Computed values

compound  symmetry  case  theory  result
Li₇O₂Cl₃  I4/mmm  at 6 GPa  DD-RSH-CAM  computed band-gap energy 9.03 eV
Bi₄Se₄I₃Cl  Cm  -  r2SCAN+D3(BJ)  computed direct band gap 1.615 eV
CdInPSe  R3m  -  r2SCAN+D3(BJ)-ATM  volume per atom 26.9 Å^3/atom
Mg₅S₃Se₂  Cm  +1.2% biaxial strain in the (001) plane  r2SCAN  volume per atom 24.3 Å^3/atom